Within r²SCAN+D3(BJ), BiAsS (#62) (remark: doubtful: it includes the strain energy of another functional's geometry) is found to have a formation energy of -0.23 eV/atom.

the Cu-Ta compound Cu3Ta13 (#38) was studied in HISS, where its volume equals 17.1 Å³/atom.